{"compound": "MgO", "space_group": "I4/mmm", "system": "neutral magnesium vacancy, under -1.2% of biaxial strain in the (001) plane, 32-atom cell, Mg-rich", "method": "GGA-PBE", "formation enthalpy [eV]": 8.21}
{"compound": "Ge₈S₂Se₃Te₃", "space_group": "Pm", "system": "neutral selenium vacancy (site 2 of 3), 32-atom cell, from the pure elements", "method": "PET-OMAD-S (machine-learned potential)", "remark": "doubtful: it includes the strain energy of another functional's geometry", "formation enthalpy [eV]": 2.34}
{"compound": "Al3PAs2", "space_group": "C222", "system": "neutral Al-on-As antisite (site 1 of 3), 24-atom cell, from the pure elements", "method": "LDA", "remark": "doubtful: it includes the strain energy of another functional's geometry", "formation enthalpy [eV]": 3.41}
{"compound": "Sr2NbTiO6", "space_group": "P4/mmm", "system": "neutral O vacancy (next to 2 Ti), 30-atom cell, from the pure elements", "method": "LAK", "remark": "doubtful: it includes the strain energy of another functional's geometry", "formation enthalpy [eV]": 6.51}